DFT results

La substituting for Zr in an orthorhombic Hf0.5Zr0.5O2 capacitor with TiN(111) electrodes and 5.6 additional O atoms per nm², 2.9 Å from the outermost electrode plane at interface 2, site bonded to 6 O, 6.3×10¹³ cm⁻²
functional: LAK
remark: one site in one model; the oxide holds a little charge at the Fermi level; only its sign was checked against measurements
shift of the metal/oxide barrier for electrons (positive toward higher effective work function): 0.13 eV

Mo on Al's site in a stack of amorphous Al2O3 between Mo(110) electrodes, 2.3 Å from the outermost electrode plane at interface 1, site bonded to 4 O, 8.9×10¹³ cm⁻²
functional: r2SCAN
remark: one site in one model; the defect moves or rebonds away from this site; includes another atom's leaving its site; includes a wider rearrangement of the stack; only its sign was checked against measurements
shift of the metal/oxide barrier for electrons (positive toward higher effective work function): -0.13 eV

interstitial H in a TiN(001)/m-ZrO2(010)/TiN(001) stack, 3.6 Å deep in the electrode from interface 2, areal density 9.2×10¹³ cm⁻²
functional: HSE06
remark: one site in one model; only its sign was checked against measurements
shift of the metal/oxide barrier for electrons (positive toward higher effective work function): 0.03 eV

V_O in a TiN(001)-electrode stack of amorphous Ta2O5, 2.1 Å from the outermost atomic plane of the electrode at interface 1, coordinated by 2 Ta and 1 Ti, 8.6×10¹³ cm⁻²
functional: LAK
remark: one site in one model; the oxide holds a little charge at the Fermi level; only its sign was checked against measurements
shift of the metal/oxide barrier for electrons (positive toward higher effective work function): -0.15 eV

interstitial N in a TiN(111)/m-HfO2(001)/TiN(111) stack, interface 1, 1.4 Å from the electrode's surface plane, 6.3×10¹³ /cm²
functional: PBEsol
remark: one site in one model; the oxide holds a little charge at the Fermi level; only its sign was checked against measurements
shift of the metal/oxide barrier for electrons (positive toward higher effective work function): -0.02 eV

La on Ru's site in a stack of amorphous SiO2 between Ru(0001) electrodes with 1.1 more O per nm², 1.2 Å from the electrode's outer plane at interface 1, at a site bonded to 1 O + 9 Ru, 10.5×10¹³ per cm²
functional: LAK
remark: one site in one model; the defect moves or rebonds away from this site; another form of the defect shifts it differently; only its sign was checked against measurements
shift of the metal/oxide barrier for electrons (positive toward higher effective work function): -0.70 eV

interstitial O in a stack of monoclinic HfO2(010) sandwiched between W(110) electrodes, 2.5 Å deep in the electrode from interface 1, areal density 9.4×10¹³ cm⁻²
functional: PBEsol
remark: one site in one model; only its sign was checked against measurements
shift of the metal/oxide barrier for electrons (positive toward higher effective work function): 0.03 eV

interstitial O in a stack of monoclinic HfO2(010) sandwiched between Pt(111) electrodes, interface 2, 1.9 Å from the electrode's surface plane, 9.4×10¹³ /cm²
functional: HSE06
remark: one site in one model; run without spin; only its sign was checked against measurements
shift of the metal/oxide barrier for electrons (positive toward higher effective work function): 0.23 eV

vacant O site in a stack of non-crystalline Al2O3 between W(110) contacts, 1.4 Å from the outermost atomic plane of the electrode at interface 1, coordinated by 1 Al and 3 W, 8.8×10¹³ cm⁻²
functional: PBEsol
remark: one site in one model; another form of the defect shifts it differently; only its sign was checked against measurements
shift of the metal/oxide barrier for electrons (positive toward higher effective work function): -0.30 eV

O_N in an amorphous-HfO2 stack between TaN(001) electrodes carrying 4.8×10¹⁴ additional O per cm², electrode site coordinated to 6 Ta, 4.4 Å in from interface 1, density per area 8.0×10¹³ cm⁻²
functional: HSE06
remark: one site in one model; only its sign was checked against measurements
shift of the metal/oxide barrier for electrons (positive toward higher effective work function): 0.01 eV

interstitial H in a stack of orthorhombic Hf0.5Zr0.5O2 between W(001) electrodes with 6.0 more O per nm², interface 2, 0.9 Å from the electrode's surface plane, 7.5×10¹³ /cm²
functional: r2SCAN
remark: one site in one model; only its sign was checked against measurements
shift of the metal/oxide barrier for electrons (positive toward higher effective work function): 0.10 eV

O_i defect in an MIM stack, Pt(111)/a-SiO2/Pt(111), interface 2, 1.0 Å from the electrode's surface plane, 9.9×10¹³ /cm²
functional: r2SCAN
remark: one site in one model; only its sign was checked against measurements
shift of the metal/oxide barrier for electrons (positive toward higher effective work function): 0.11 eV

Al-for-Ti substitution in the TiN(001)/a-Al2O3/TiN(001) stack, interface 1, first electrode layer from the oxide, 5 nitrogen and 1 oxygen neighbours, N = 8.6×10¹³ cm⁻²
functional: HSE06
remark: one site in one model; only its sign was checked against measurements
shift of the metal/oxide barrier for electrons (positive toward higher effective work function): -0.05 eV

Cl on O's site in a stack of amorphous Al2O3 between Ru(0001) electrodes, 2.0 Å from the electrode's outer plane at interface 1, at a site bonded to 2 Al + 1 Ru, 10.5×10¹³ per cm²
functional: r2SCAN
remark: one site in one model; the defect moves or rebonds away from this site; only its sign was checked against measurements
shift of the metal/oxide barrier for electrons (positive toward higher effective work function): -0.51 eV

interstitial O in a stack of monoclinic HfO2(010) sandwiched between Mo(110) electrodes, 3.4 Å deep in the electrode from interface 1, areal density 9.4×10¹³ cm⁻²
functional: HSE06
remark: one site in one model; only its sign was checked against measurements
shift of the metal/oxide barrier for electrons (positive toward higher effective work function): 0.01 eV

oxygen vacancy in TiN(001)/a-SiO2/TiN(001) stack with 1.7 extra O atoms per nm², 2.0 Å from the outermost atomic plane of the electrode at interface 1, coordinated by 2 Si and 1 Ti, 8.6×10¹³ cm⁻²
functional: PBEsol
remark: one site in one model; only its sign was checked against measurements
shift of the metal/oxide barrier for electrons (positive toward higher effective work function): 0.02 eV

substitutional Al at the Ta site in an amorphous Al2O3 stack between TaN(001) electrodes with 4.8 extra O/nm², interface 1, first electrode layer from the oxide, 5 nitrogen and 1 oxygen neighbours, N = 8.0×10¹³ cm⁻²
functional: r2SCAN
remark: one site in one model; only its sign was checked against measurements
shift of the metal/oxide barrier for electrons (positive toward higher effective work function): -0.04 eV

chlorine on oxygen's site in a stack of monoclinic HfO2(001) sandwiched between TaC(001) electrodes, 2.3 Å from the outermost atomic plane of the electrode at interface 1, coordinated by 2 Hf and 1 Ta, 7.5×10¹³ cm⁻²
functional: PBEsol
remark: one site in one model; another form of the defect shifts it differently; includes a wider rearrangement of the stack; only its sign was checked against measurements
shift of the metal/oxide barrier for electrons (positive toward higher effective work function): 0.35 eV

Ru on Hf's site in a stack of amorphous HfO2 between Ru(0001) electrodes, 2.1 Å from the electrode's outer plane at interface 1, at a site bonded to 5 O + 3 Ru, 10.5×10¹³ per cm²
functional: r2SCAN
remark: one site in one model; includes another atom's leaving its site; another form of the defect shifts it differently; includes a wider rearrangement of the stack; only its sign was checked against measurements
shift of the metal/oxide barrier for electrons (positive toward higher effective work function): 0.27 eV

interstitial C in the stack Mo(110)/amorphous SiO2/Mo(110), with 1.8 additional O/nm², electrode outer plane, interface 1, 8.9×10¹³/cm²
functional: r2SCAN
remark: one site in one model; includes a wider rearrangement of the stack; only its sign was checked against measurements
shift of the metal/oxide barrier for electrons (positive toward higher effective work function): -0.10 eV